{"formula": "the gas-phase dissociative ionization e⁻ + ZrCl(OH)3 → Zr(OH)3 + Cl⁺ + 2 e⁻", "xc": "B2GP-PLYP-D3(BJ)//ωB97X-D3(BJ)", "remark": "not checked against measurements", "thermodynamic threshold energy at 0 K [eV]": 18.04}
{"formula": "the gas-phase dissociative electron attachment e⁻ + SiFClBrI → SiFClI⁻ + Br", "xc": "CCSD(T)//ωB97X-D3(BJ)", "remark": "not checked against measurements", "thermodynamic threshold energy at 0 K [eV]": 0.92}
{"formula": "reaction HC₃N(g) + e⁻ → NCCC⁻(g) + H(g)", "case": "parent molecule: cyanoacetylene", "xc": "ωB97M-V//ωB97X-D3(BJ)", "remark": "not checked against measurements", "thermodynamic threshold energy at 0 K [eV]": 1.42}
{"formula": "gas-phase dissociative electron attachment e⁻ + TeCl(NEtMe) → Te(NEtMe)⁻ + Cl", "xc": "ωB97M-V//ωB97X-D3(BJ)", "remark": "not checked against measurements", "thermodynamic threshold energy at 0 K [eV]": 1.10}